Simulation summary

Crystal, Symmetry, Theory, Remark, E_f [eV atom⁻¹]
AgCu7, Fm-3m, DFT (PBEsol), -, 0.06
Mn14FeSn, Amm2, DFT (PBEsol), doubtful, 0.07
IrCo₂, P-3m1, r2SCAN+rVV10, doubtful: it includes the strain energy of another functional's geometry, 0.07
Hf₃Mn₄Al, R-3m, rev-vdW-DF2, doubtful: it includes the strain energy of another functional's geometry, -0.15